| Compound | Symmetry | System | Functional | Remark | Result |
|---|---|---|---|---|---|
| (10-1) monoclinic NaH2AsO4·H2O surface | P21/m | O termination above H and H | r²SCAN+rVV10 | - | position of filled surface states above the valence band edge 0.53 eV; mean in-plane tensile surface stress 0.4 N/m |
| (001) monoclinic MgB2S4O16 surface | C2/c | O termination above SO | DFT-r2SCAN | - | position of filled surface states above the valence band edge 0.93 eV; empty surface state depth below EC 0.31 eV; mean in-plane tensile surface stress -0.1 N/m |
| (10-1) monoclinic YRuO4 surface | P21/c | Y termination above RuO | DFT-r2SCAN | - | position of filled surface states above the valence band edge 0.73 eV; mean in-plane tensile surface stress -0.2 N/m |
| (01-1) triclinic CoSeO4·5H2O surface | P-1 | H (out of OH3) termination above H (out of OH), O, a half layer of O, H, H, a half layer of O, O (out of OH), SeH, OH2 (out of OH3) and H | r²SCAN+U+rVV10 | - | position of filled surface states above the valence band edge 0.21 eV; mean in-plane tensile surface stress 0.1 N/m |
| (10-10) trigonal KCdZn2(BO3)2F surface | P-31c | Zn2F (out of Zn2B2O2F) termination above 2 O, B2O2 (out of Zn2B2O2F) and 2 O | DFT-r2SCAN | - | position of filled surface states above the valence band edge 0.36 eV; mean in-plane tensile surface stress 0.6 N/m |
| (100) ReO3-type scandium fluoride surface | - | a half layer of F termination above ScF2 | DFT-r2SCAN | - | position of filled surface states above the valence band edge 1.05 eV; mean in-plane tensile surface stress 0.4 N/m |
| (30-1) monoclinic PrHo3S6 surface | P21/m | S termination above 2 S | DFT-r2SCAN | 4f levels left out | position of filled surface states above the valence band edge 0.51 eV; empty surface state depth below EC 0.18 eV; mean in-plane tensile surface stress 1.1 N/m |
| (001) tetragonal SrBiSe2F surface | P4/nmm | Se termination above Bi | r²SCAN+rVV10 | - | position of filled surface states above the valence band edge 0.24 eV; mean in-plane tensile surface stress 0.4 N/m |